Relaxed structures from a DFT study of a Ga vacancy near the interface of SiO2 on the polar faces of GaN

They can include metastable forms and reference structures, such as a clean host or a free molecule. Learned potentials proposed many of the starting structures, and made any amorphous part.

A periodic cell (Ga78H6N75O73Si33, net moment 3 μB), relaxed in r2SCAN:
265
Lattice="11.4786 0 0 -0.4415 11.4701 0 0.483 -0.349 25.1699" pbc="T T T"
N 2.29 8.857 0.432
N 8.444 7.211 0.505
N 4.578 11.122 0.606
N 9.363 4.19 0.696
N 6.234 4.889 0.746
N 3.208 5.741 0.713
N 0.103 6.488 0.71
N 5.397 8.018 0.685
N 1.875 0.468 0.846
N 0.998 3.473 0.844
N 10.696 9.574 0.818
N 7.706 10.362 0.841
N 10.3 1.197 0.906
N 7.18 1.933 0.9
N 4.094 2.73 0.971
Ga 10.237 7.745 1.243
Ga 4.059 9.354 1.22
Ga 7.999 5.441 1.268
Ga 1.866 7.07 1.255
Ga 7.183 8.556 1.325
Ga 1.015 10.096 1.316
Ga 6.743 0.12 1.389
Ga 3.703 0.89 1.358
Ga 8.961 2.438 1.437
Ga 2.748 4.006 1.441
Ga 11.108 4.743 1.351
Ga 4.981 6.21 1.375
Ga 0.551 1.709 1.501
Ga 5.863 3.195 1.53
Ga 9.44 10.896 1.492
N 1.878 7.051 3.242
N 10.233 7.784 3.23
N 4.074 9.318 3.217
N 6.734 0.124 3.348
N 3.662 0.895 3.338
N 11.131 4.72 3.306
N 8.041 5.501 3.258
N 4.964 6.264 3.314
N 7.174 8.542 3.278
N 1.006 10.069 3.276
N 0.569 1.678 3.421
N 8.934 2.441 3.389
N 5.849 3.198 3.444
N 2.747 3.989 3.372
N 9.402 10.85 3.416
Ga 0.109 6.527 3.876
Ga 8.493 7.267 3.933
Ga 5.398 8.054 3.923
Ga 2.329 8.803 3.936
Ga 10.728 9.544 3.942
Ga 1.897 0.372 3.97
Ga 10.273 1.174 4.023
Ga 7.172 1.905 4.011
Ga 4.062 2.689 4.011
Ga 0.985 3.477 3.995
Ga 9.36 4.244 3.96
Ga 6.293 5.007 3.986
Ga 3.183 5.792 3.968
Ga 7.62 10.32 3.971
Ga 4.525 11.078 3.965
N -0.09 6.461 5.805
N 1.879 0.373 5.925
N 7.157 1.915 5.949
N 0.985 3.448 5.928
N 9.351 4.233 5.913
N 6.297 5.005 5.934
N 3.314 5.675 5.874
N 8.485 7.281 5.899
N 5.425 8.052 5.898
N 2.378 8.97 5.857
N 10.729 9.564 5.898
N 7.624 10.326 5.929
N 4.54 11.087 5.93
N 10.272 1.163 5.971
N 4.059 2.687 5.962
Ga 8.922 2.444 6.54
Ga 11.138 4.695 6.539
Ga 10.246 7.818 6.547
Ga 9.4 10.823 6.548
Ga 6.745 0.129 6.573
Ga 3.638 0.883 6.559
Ga 0.582 1.663 6.57
Ga 5.841 3.219 6.557
Ga 2.721 4.001 6.576
Ga 8.047 5.51 6.591
Ga 4.973 6.29 6.59
Ga 7.176 8.553 6.575
Ga 4.116 9.294 6.589
Ga 0.988 10.065 6.593
N 6.764 0.133 8.531
N 3.64 0.89 8.514
N 0.602 1.662 8.528
N 8.917 2.445 8.468
N 5.842 3.222 8.507
N 2.716 3.993 8.511
N 11.136 4.696 8.474
N 5.002 6.269 8.549
N 10.254 7.799 8.491
N 7.195 8.554 8.541
N 9.432 10.805 8.5
N 8.035 5.503 8.557
N 1.938 7.034 8.569
N 4.138 9.313 8.557
N 1.009 10.091 8.562
Ga 0.147 6.509 8.945
Ga 10.265 1.167 9.022
Ga 7.161 1.942 9.136
Ga 4.05 2.715 9.069
Ga 9.367 4.21 9.13
Ga 2.345 8.812 9.131
Ga 4.547 11.128 9.134
Ga 1.904 0.394 9.234
Ga 0.976 3.45 9.195
Ga 6.27 4.975 9.243
Ga 3.237 5.747 9.174
Ga 8.506 7.278 9.2
Ga 5.462 8.022 9.222
Ga 10.745 9.539 9.216
Ga 7.673 10.336 9.175
N 0.234 6.518 10.833
N 10.234 1.179 10.899
N 3.991 2.752 10.954
N 7.128 1.951 11.086
N 9.36 4.2 11.068
N 3.236 5.755 11.109
N 2.379 8.801 11.093
N 7.743 10.361 11.124
N 4.539 11.147 11.119
N 0.904 3.424 11.216
N 8.514 7.265 11.177
N 5.49 8.047 11.241
N 1.93 0.404 11.292
N 6.223 4.948 11.257
N 10.794 9.483 11.254
Ga 4.133 9.337 11.494
Ga 11.112 4.839 11.588
Ga 6.803 0.155 11.71
Ga 3.751 1.042 11.748
Ga 0.434 1.568 11.715
Ga 8.924 2.411 11.672
Ga 5.723 3.113 11.731
Ga 10.358 7.591 11.656
Ga 9.539 10.903 11.687
Ga 2.723 3.991 11.799
Ga 8.023 5.444 11.768
Ga 1.9 6.996 11.769
Ga 7.278 8.613 11.896
Ga 1.1 10.031 11.922
Ga 4.923 6.26 11.965
O 10.645 6.049 13.035
O 10.967 0.327 13.192
O 4.89 2.037 13.212
H 2.733 3.928 13.324
H 1.67 6.935 13.277
O 8.941 1.988 13.436
O 6.656 -0.166 13.451
O 8.198 5.306 13.558
O 7.418 8.933 13.69
O 1.477 9.777 13.668
O 4.82 6.363 13.79
Si 9.624 5.583 14.231
Si 9.83 0.928 14.259
Si 7.085 10.353 14.411
Si 4.976 2.424 14.813
O 8.51 11.118 14.755
O 6.075 3.637 14.862
O 10.166 4.252 14.945
O 3.183 8.081 14.888
Si 2.401 9.497 14.944
O 3.559 10.648 14.962
Si 3.946 6.673 15.115
O 3.528 2.916 15.338
O 2.828 5.49 15.318
O 9.646 6.83 15.264
O 10.591 1.682 15.47
O 5.451 1.201 15.747
O 0.998 3.498 15.676
O 6.113 10.236 15.719
Si 10.909 3.209 15.928
Si 2.507 4.025 15.929
O 7.386 5.848 16.02
Si 4.751 11.081 15.982
Si 6.793 4.32 16.151
O 1.554 9.554 16.307
Si 8.538 6.949 16.425
O 4.798 6.792 16.531
O 8.206 8.527 16.642
O 7.921 3.301 16.691
O 10.516 9.88 16.854
O 5.637 4.448 17.287
O 10.365 3.364 17.464
O 2.632 4.116 17.515
Si 0.508 9.592 17.51
Si 9.034 9.655 17.481
O 4.241 10.805 17.49
O 8.12 10.977 17.672
Si 5.284 5.939 17.846
O 9.133 6.474 17.854
Si 8.834 3.209 18.037
O 0.525 8.168 18.305
O 0.931 10.795 18.53
O 6.617 6.436 18.674
O 8.588 1.824 18.814
Si 2.76 4.871 18.918
O 4.077 5.823 18.91
Si 4.887 -0.175 19.021
Si 8.021 0.322 18.984
Si 8.15 5.978 19.049
O 9.38 9.196 19.004
O 6.43 0.281 19.139
O 8.367 4.368 19.081
O 1.47 5.806 19.204
O 3.998 1.161 19.276
Si 0.999 7.304 19.596
O 2.918 3.663 19.959
O 4.039 10.051 20.006
Si 1.206 -0.134 20.058
O 2.276 8.055 20.239
O 1.649 1.408 20.274
Si 3.132 2.102 20.284
O 8.159 11.084 20.33
O 8.611 6.628 20.445
Si 9.44 10.105 20.353
O 10.705 11.101 20.474
O 11.242 7.136 20.654
Si 2.881 9.383 20.942
O 1.694 10.477 21.057
Si 9.777 7.368 21.296
O 9.487 8.954 21.473
O 3.961 2.191 21.666
O 5.339 0.032 22.334
O 3.248 8.934 22.467
Si 4.827 1.473 22.806
O 9.657 6.754 22.817
O 5.726 8.958 23.407
O 4.911 4.465 23.503
O 11.052 4.589 23.537
O 1.12 7.646 23.497
O 6.043 2.232 23.574
O 9.768 2.227 23.612
O 8.353 4.414 23.626
O 2.318 5.04 23.554
O 6.966 6.563 23.648
O 1.111 1.188 23.726
O 7.777 -0.246 23.8
O 4.269 6.907 23.795
O 8.315 8.637 23.823
Si 2.286 8.702 23.773
Ga 5.59 10.697 23.783
O 9.902 10.654 23.82
O 3.689 1.038 23.948
Ga 0.753 5.898 23.918
Si 8.521 7.051 23.934
O 1.635 10.2 23.867
Si 9.78 3.767 24.041
Ga 6.595 4.001 23.967
Ga 10.846 0.894 24.101
Si 3.768 5.379 24.086
Si 5.727 7.557 24.084
Si 8.436 10.171 24.239
Si 2.303 0.279 24.255
H 7.63 1.552 25.044
H 1.496 3.066 24.99
H 11.124 9.35 24.971
H 4.655 2.403 25.125

A periodic cell (Ga78H6N75O73Si33, charge +1, net moment 4 μB), relaxed in r2SCAN:
265
Lattice="11.4786 0 0 -0.4415 11.4701 0 0.483 -0.349 25.1699" pbc="T T T"
N 2.288 8.854 0.433
N 8.441 7.206 0.502
N 4.577 11.119 0.598
N 9.359 4.185 0.695
N 6.232 4.886 0.743
N 3.204 5.741 0.716
N 0.099 6.487 0.712
N 5.396 8.014 0.679
N 1.872 0.468 0.842
N 0.994 3.47 0.837
N 10.69 9.57 0.813
N 7.704 10.358 0.84
N 10.297 1.193 0.901
N 7.177 1.93 0.896
N 4.093 2.727 0.965
Ga 1.862 7.071 1.237
Ga 10.229 7.744 1.23
Ga 4.061 9.353 1.201
Ga 3.701 0.886 1.34
Ga 11.103 4.737 1.336
Ga 7.996 5.437 1.257
Ga 7.181 8.553 1.314
Ga 1.008 10.098 1.297
Ga 6.741 0.116 1.376
Ga 8.957 2.433 1.426
Ga 2.744 3.999 1.423
Ga 4.984 6.209 1.36
Ga 0.546 1.706 1.491
Ga 5.862 3.191 1.521
Ga 9.436 10.894 1.485
N 10.224 7.785 3.225
N 4.075 9.318 3.21
N 6.732 0.122 3.342
N 3.659 0.891 3.331
N 11.126 4.714 3.3
N 8.038 5.498 3.255
N 4.965 6.261 3.309
N 1.872 7.05 3.256
N 7.168 8.539 3.275
N 0.998 10.072 3.267
N 0.565 1.678 3.417
N 8.93 2.436 3.384
N 5.846 3.195 3.44
N 2.744 3.981 3.363
N 9.399 10.847 3.414
Ga 0.089 6.521 3.845
Ga 9.353 4.237 3.948
Ga 3.188 5.78 3.918
Ga 8.484 7.264 3.924
Ga 5.395 8.053 3.914
Ga 2.328 8.819 3.893
Ga 10.723 9.543 3.933
Ga 1.893 0.375 3.957
Ga 10.269 1.171 4.015
Ga 7.169 1.9 4.002
Ga 4.062 2.68 3.997
Ga 0.98 3.473 3.985
Ga 6.294 5 3.974
Ga 7.616 10.318 3.962
Ga 4.526 11.08 3.951
N 3.368 5.613 5.847
N -0.138 6.445 5.793
N 2.391 9.039 5.834
N 1.879 0.375 5.92
N 7.153 1.911 5.943
N 0.983 3.448 5.925
N 9.343 4.23 5.906
N 6.293 4.997 5.929
N 8.474 7.276 5.896
N 5.416 8.048 5.899
N 10.728 9.559 5.897
N 7.619 10.322 5.925
N 4.535 11.088 5.924
N 10.269 1.16 5.968
N 4.061 2.682 5.955
Ga 8.916 2.436 6.539
Ga 11.122 4.669 6.547
Ga 9.392 10.824 6.548
Ga 6.746 0.128 6.575
Ga 3.636 0.88 6.564
Ga 0.573 1.659 6.571
Ga 5.842 3.211 6.559
Ga 2.717 3.954 6.59
Ga 8.044 5.505 6.592
Ga 5.011 6.289 6.609
Ga 10.218 7.828 6.554
Ga 7.174 8.554 6.577
Ga 4.142 9.308 6.606
Ga 0.963 10.092 6.61
N 6.758 0.13 8.531
N 3.636 0.889 8.516
N 0.6 1.661 8.527
N 8.912 2.442 8.466
N 5.838 3.221 8.507
N 2.712 3.994 8.517
N 11.131 4.691 8.476
N 10.246 7.8 8.492
N 7.187 8.552 8.542
N 9.429 10.802 8.498
N 8.029 5.502 8.556
N 4.994 6.27 8.558
N 1.928 7.034 8.629
N 4.131 9.31 8.563
N 1.006 10.09 8.571
Ga 10.261 1.165 9.026
Ga 0.12 6.501 8.954
Ga 7.158 1.939 9.142
Ga 4.051 2.71 9.081
Ga 9.358 4.204 9.135
Ga 4.545 11.131 9.149
Ga 0.971 3.444 9.21
Ga 3.241 5.735 9.21
Ga 8.496 7.277 9.208
Ga 5.46 8.025 9.242
Ga 2.345 8.828 9.171
Ga 10.738 9.541 9.231
Ga 7.67 10.336 9.181
Ga 1.902 0.4 9.252
Ga 6.269 4.969 9.254
N 0.246 6.523 10.837
N 10.233 1.179 10.9
N 3.99 2.754 10.961
N 7.127 1.952 11.088
N 9.361 4.201 11.068
N 3.237 5.754 11.134
N 2.384 8.805 11.12
N 7.743 10.361 11.125
N 4.538 11.149 11.127
N 0.903 3.423 11.223
N 8.514 7.266 11.176
N 1.931 0.408 11.299
N 6.223 4.948 11.259
N 5.489 8.049 11.251
N 10.794 9.484 11.261
Ga 4.14 9.343 11.531
Ga 11.112 4.836 11.596
Ga 6.806 0.157 11.719
Ga 0.428 1.564 11.735
Ga 8.924 2.412 11.676
Ga 5.724 3.113 11.745
Ga 10.356 7.595 11.67
Ga 9.536 10.906 11.696
Ga 3.754 1.046 11.77
Ga 2.721 3.984 11.817
Ga 8.024 5.445 11.773
Ga 1.905 7 11.793
Ga 7.281 8.614 11.906
Ga 1.097 10.04 11.943
Ga 4.931 6.259 11.983
O 10.642 6.064 13.024
O 10.976 0.339 13.19
O 4.892 2.036 13.215
H 2.726 3.916 13.34
H 1.653 6.928 13.296
O 8.938 1.984 13.435
O 6.653 -0.183 13.453
O 8.204 5.307 13.557
O 7.427 8.927 13.695
O 1.473 9.785 13.683
O 4.836 6.361 13.799
Si 9.629 5.587 14.233
Si 9.833 0.933 14.265
Si 7.091 10.347 14.419
O 8.519 11.114 14.743
Si 4.982 2.427 14.822
O 6.082 3.641 14.855
O 10.187 4.251 14.919
O 3.189 8.082 14.862
Si 2.41 9.499 14.952
O 3.57 10.648 14.959
Si 3.952 6.677 15.12
O 3.536 2.92 15.341
O 2.834 5.492 15.31
O 9.655 6.832 15.264
O 10.594 1.688 15.469
O 5.462 1.201 15.746
O 1.008 3.499 15.672
O 6.121 10.236 15.725
Si 10.918 3.216 15.925
Si 2.513 4.031 15.933
O 7.391 5.859 16.011
Si 4.758 11.082 15.986
Si 6.797 4.331 16.145
O 1.574 9.546 16.319
Si 8.545 6.956 16.426
O 4.797 6.807 16.534
O 8.22 8.536 16.637
O 7.926 3.313 16.682
O 10.532 9.88 16.85
O 5.637 4.46 17.276
O 10.368 3.381 17.455
O 2.635 4.13 17.516
Si 0.519 9.589 17.516
Si 9.051 9.66 17.48
O 4.242 10.809 17.491
O 8.138 10.983 17.666
Si 5.287 5.948 17.847
O 9.138 6.479 17.853
Si 8.838 3.218 18.031
O 0.531 8.162 18.305
O 0.939 10.79 18.538
O 6.622 6.444 18.669
O 8.595 1.831 18.803
Si 2.767 4.878 18.923
O 4.083 5.832 18.912
Si 4.898 -0.173 19.023
Si 8.033 0.327 18.976
Si 8.154 5.982 19.047
O 9.396 9.202 19.003
O 6.442 0.28 19.129
O 8.369 4.373 19.077
O 1.477 5.808 19.219
O 4.011 1.161 19.287
Si 1.003 7.306 19.601
O 2.933 3.667 19.957
O 4.054 10.049 20.006
Si 1.215 -0.129 20.061
O 2.275 8.066 20.245
O 1.651 1.417 20.266
Si 3.136 2.106 20.283
O 8.172 11.094 20.325
O 8.613 6.631 20.446
Si 9.448 10.11 20.354
O 10.719 11.097 20.489
O 11.246 7.143 20.66
Si 2.89 9.393 20.939
O 1.716 10.498 21.065
Si 9.778 7.372 21.292
O 9.481 8.957 21.475
O 3.95 2.196 21.676
O 5.344 0.038 22.321
O 3.251 8.941 22.47
Si 4.825 1.473 22.801
O 9.662 6.754 22.817
O 5.726 8.956 23.402
O 4.907 4.46 23.509
O 11.053 4.58 23.543
O 1.118 7.643 23.499
O 6.039 2.229 23.581
O 9.758 2.221 23.615
O 8.352 4.417 23.628
O 2.313 5.034 23.561
O 6.963 6.555 23.643
O 1.109 1.19 23.725
O 7.779 -0.247 23.803
O 4.264 6.905 23.794
O 8.308 8.63 23.826
Si 2.282 8.702 23.763
O 9.904 10.645 23.824
Ga 5.592 10.697 23.764
O 3.694 1.021 23.948
Ga 0.748 5.897 23.905
Si 8.519 7.043 23.924
O 1.622 10.194 23.875
Si 9.776 3.761 24.037
Ga 6.594 3.997 23.955
Ga 10.843 0.889 24.088
Si 3.764 5.378 24.081
Si 5.726 7.552 24.074
Si 2.3 0.276 24.246
Si 8.434 10.165 24.235
H 7.626 1.55 25.039
H 1.49 3.061 24.983
H 11.115 9.349 24.967
H 4.661 2.402 25.119

A periodic cell (Ga78H6N75O73Si33, charge +4, net moment 1 μB), relaxed in r2SCAN:
265
Lattice="11.4786 0 0 -0.4415 11.4701 0 0.483 -0.349 25.1699" pbc="T T T"
N 2.285 8.87 0.429
N 8.406 7.199 0.476
N 4.558 11.118 0.624
N 9.296 4.158 0.702
N 3.199 5.725 0.709
N 5.367 8.002 0.701
N 1.002 3.446 0.85
N 6.197 4.886 0.751
N 10.688 9.592 0.815
N 7.689 10.348 0.845
N 1.857 0.446 0.872
N 10.277 1.196 0.911
N 7.143 1.92 0.906
N 0.076 6.488 0.853
N 4.058 2.737 1.001
Ga 1.91 7.091 1.143
Ga 10.153 7.79 1.126
Ga 11.058 4.654 1.219
Ga 7.956 5.437 1.238
Ga 4.049 9.36 1.205
Ga 3.686 0.889 1.34
Ga 7.152 8.551 1.296
Ga 1.011 10.083 1.316
Ga 6.721 0.105 1.37
Ga 8.918 2.406 1.428
Ga 4.959 6.203 1.378
Ga 0.531 1.681 1.496
Ga 5.837 3.188 1.52
Ga 2.731 4.018 1.464
Ga 9.413 10.9 1.477
Ga 0.056 6.507 3.204
N 1.868 7.05 3.193
N 10.171 7.807 3.196
N 6.712 0.11 3.35
N 11.091 4.677 3.284
N 8.004 5.496 3.255
N 7.15 8.536 3.272
N 4.037 9.307 3.265
N 1.009 10.031 3.328
N 3.642 0.905 3.353
N 0.562 1.664 3.436
N 8.904 2.424 3.396
N 5.822 3.194 3.449
N 2.726 4.032 3.437
N 4.915 6.262 3.36
N 9.392 10.84 3.42
Ga 9.313 4.231 3.915
Ga 8.454 7.256 3.896
Ga 5.388 8.058 3.912
Ga 2.314 8.75 3.921
Ga 10.709 9.534 3.914
Ga 1.893 0.356 3.963
Ga 10.255 1.167 4.003
Ga 7.137 1.89 3.995
Ga 4.042 2.693 4.011
Ga 0.961 3.466 3.97
Ga 6.26 4.994 3.973
Ga 3.134 5.838 3.963
Ga 7.602 10.316 3.952
Ga 4.503 11.084 3.953
N 1.896 0.267 5.933
N 7.102 1.903 5.942
N 0.978 3.433 5.917
N 9.297 4.229 5.889
N 6.236 5.01 5.933
N 8.462 7.252 5.883
N 5.421 8.06 5.896
N 10.748 9.527 5.886
N 7.62 10.324 5.926
N 4.49 11.075 5.931
N 10.272 1.17 5.965
N 4 2.755 5.974
N 3.036 6.082 6.068
N 2.362 8.473 6.075
Ga 8.852 2.39 6.542
Ga 6.716 0.117 6.587
Ga 3.623 0.9 6.584
Ga 0.602 1.57 6.581
Ga 5.806 3.217 6.578
Ga 2.67 4.03 6.626
Ga 10.993 4.308 6.649
Ga 7.996 5.494 6.615
Ga 5.018 6.327 6.627
Ga 7.14 8.575 6.593
Ga 4.165 9.311 6.627
Ga 9.378 10.859 6.556
N 2.28 7.154 6.674
Ga 9.963 8.031 6.662
Ga 0.987 9.989 6.651
N 2.02 7.076 8.079
N 6.762 0.127 8.535
N 3.639 0.897 8.522
N 0.612 1.655 8.521
N 8.914 2.441 8.458
N 5.836 3.223 8.513
N 2.704 4.014 8.526
N 11.134 4.684 8.462
N 10.258 7.796 8.484
N 7.205 8.551 8.542
N 9.443 10.794 8.493
N 8.023 5.499 8.556
N 5.011 6.286 8.554
N 4.157 9.318 8.558
N 1.016 10.074 8.579
Ga 0.163 6.504 8.883
Ga 10.266 1.164 9.044
Ga 4.056 2.712 9.106
Ga 2.379 8.836 9.137
Ga 7.152 1.936 9.166
Ga 9.327 4.199 9.17
Ga 3.272 5.74 9.178
Ga 8.479 7.26 9.249
Ga 7.677 10.342 9.206
Ga 4.55 11.145 9.182
Ga 1.917 0.401 9.285
Ga 0.991 3.42 9.257
Ga 6.264 4.96 9.284
Ga 5.477 8.037 9.277
Ga 10.751 9.56 9.279
N 0.274 6.524 10.74
N 10.24 1.177 10.904
N 3.99 2.763 10.974
N 7.13 1.954 11.098
N 9.37 4.202 11.07
N 3.232 5.782 11.069
N 2.388 8.785 11.052
N 7.753 10.361 11.135
N 4.536 11.15 11.14
N 0.909 3.421 11.23
N 8.524 7.266 11.178
N 1.939 0.41 11.297
N 6.226 4.949 11.261
N 5.495 8.058 11.256
N 10.8 9.479 11.264
Ga 11.128 4.85 11.582
Ga 4.135 9.345 11.559
Ga 8.929 2.41 11.697
Ga 10.38 7.577 11.664
Ga 9.537 10.909 11.732
Ga 6.812 0.159 11.751
Ga 3.766 1.056 11.816
Ga 0.426 1.549 11.777
Ga 5.728 3.113 11.784
Ga 2.732 4.008 11.816
Ga 8.025 5.447 11.792
Ga 1.904 7.003 11.768
Ga 7.289 8.617 11.937
Ga 1.113 10.035 11.929
Ga 4.931 6.265 11.983
O 10.66 6.09 12.977
O 10.994 0.347 13.189
O 4.903 2.019 13.214
H 2.764 4.023 13.334
H 1.633 6.932 13.261
O 8.931 1.958 13.436
O 6.206 11.236 13.462
O 8.243 5.301 13.553
O 1.561 9.787 13.634
O 7.442 8.9 13.714
O 4.837 6.325 13.78
Si 9.67 5.591 14.226
Si 9.84 0.928 14.284
Si 7.102 10.32 14.447
O 8.54 11.091 14.719
Si 5.006 2.427 14.836
O 6.112 3.635 14.822
O 3.222 8.074 14.804
O 10.255 4.241 14.851
Si 2.451 9.492 14.946
O 3.601 10.645 14.971
Si 3.966 6.667 15.115
O 3.556 2.929 15.317
O 2.842 5.492 15.31
O 9.699 6.828 15.252
O 10.607 1.69 15.467
O 5.49 1.2 15.746
O 1.039 3.48 15.658
O 6.141 10.232 15.752
Si 10.948 3.221 15.913
Si 2.534 4.027 15.94
O 7.425 5.862 15.979
Si 4.777 11.085 16.011
Si 6.824 4.337 16.121
O 1.583 9.515 16.287
Si 8.575 6.957 16.413
O 4.819 6.816 16.511
O 8.252 8.538 16.609
O 7.951 3.316 16.654
O 10.557 9.88 16.846
O 5.652 4.468 17.236
O 10.384 3.409 17.427
O 2.654 4.113 17.52
Si 0.543 9.576 17.504
Si 9.076 9.653 17.475
O 4.246 10.825 17.509
O 8.166 10.978 17.657
Si 5.306 5.951 17.827
O 9.161 6.481 17.84
Si 8.856 3.222 18.011
O 0.546 8.151 18.297
O 0.982 10.771 18.526
O 6.642 6.445 18.645
O 8.626 1.831 18.778
Si 2.791 4.876 18.921
O 4.101 5.835 18.889
Si 4.928 -0.17 19.042
Si 8.063 0.33 18.964
Si 8.169 5.979 19.027
O 9.412 9.185 18.999
O 6.473 0.277 19.13
O 8.381 4.372 19.058
O 1.498 5.801 19.225
O 4.051 1.164 19.34
Si 1.019 7.299 19.592
Si 1.238 -0.129 20.039
O 2.967 3.676 19.969
O 4.087 10.043 20.021
O 1.655 1.424 20.24
O 2.28 8.068 20.25
Si 3.137 2.112 20.289
Si 9.469 10.105 20.34
O 8.203 11.101 20.318
O 8.625 6.623 20.434
O 10.749 11.078 20.48
O 11.27 7.135 20.674
Si 2.898 9.399 20.922
O 1.744 10.521 21.066
Si 9.787 7.375 21.264
O 9.491 8.956 21.475
O 3.885 2.2 21.731
O 5.32 0.05 22.325
O 3.226 8.935 22.475
Si 4.791 1.476 22.817
O 9.659 6.747 22.808
O 5.689 8.963 23.448
O 4.885 4.455 23.475
O 6.004 2.22 23.628
O 9.73 2.211 23.612
O 8.321 4.423 23.634
O 2.279 5.029 23.596
O 6.929 6.553 23.642
O 1.075 7.653 23.585
O 11.04 4.569 23.658
Ga 5.58 10.71 23.748
O 7.764 -0.238 23.828
O 1.1 1.212 23.78
Ga 0.723 5.905 23.848
O 4.232 6.899 23.811
O 8.279 8.628 23.82
Si 2.259 8.721 23.751
Ga 6.562 3.987 23.934
Si 8.489 7.04 23.881
O 1.576 10.195 23.888
O 9.897 10.636 23.851
O 3.691 0.996 23.999
Si 9.725 3.742 24.04
Ga 10.828 0.885 24.071
Si 3.752 5.363 24.063
Si 5.695 7.546 24.079
Si 8.418 10.16 24.227
Si 2.284 0.27 24.262
H 7.589 1.541 25.048
H 1.542 3.005 24.997
H 11.132 9.415 24.971
H 4.611 2.42 25.152
